DFT results

- NiAu3 (space group P4/mmm): PBEsol ΔH_f 0.04 eV/atom
- Ti2Pt9In (space group P4/mmm), neutral Ti vacancy, 24-atom cell: OFR2 electronic DOS in a window of about ±0.4 eV centered on the Fermi energy 0.645 states/eV per atom